Crystal  Space group  Case  Functional  Result
rhombohedral Ca2 O6 W1 Zn1  R3, #146  -  DFT-LDA  computed smallest direct gap 3.191 eV
BaGeAs2O8  C2/m  -1.6% biaxial strain in the (001) plane  HSE12  computed smallest direct gap 5.689 eV; 50th-percentile optical transition energy 13.04 eV